When Sc5SiTe5 (C2/m) is calculated with r2SCAN+rVV10, the compression modulus is 60 GPa.
When ZnPtO3 (R-3) is calculated with r²SCAN, the compression modulus is 182 GPa.
We ran r2SCAN+rVV10 on SeO2 (P212121) and found that its compression modulus is 25 GPa.
We ran r²SCAN on KZr2Ni2Bi3 (P-3m1) and found that its compression modulus is 48 GPa.
When NaCuSi6As6 (P2/m) is calculated with r²SCAN, the compression modulus is 32 GPa.
We ran r²SCAN on NaNbO2 (R3m) and found that its compression modulus is 160 GPa.
We ran r²SCAN on Cu4Ti11S24 (R-3) and found that its compression modulus is 57 GPa.
When orthorhombic-II ZrO2 is calculated with r²SCAN, the compression modulus is 240 GPa. In experiments on ZrO2 (Pnma), the bulk modulus is 316 GPa (OII).
We ran r²SCAN on MoCrC2 (P-6m2) and found that its compression modulus is 356 GPa.
When Fe3Ge2O8 (Pnnm) is calculated with r2SCAN+U, the compression modulus is 87 GPa.
We ran r²SCAN on Mg4CdS5 (R-3m) and found that its compression modulus is 80 GPa.
When Mg2Zr2WO6(BO3)2 (C2) is calculated with r²SCAN, the compression modulus is 166 GPa.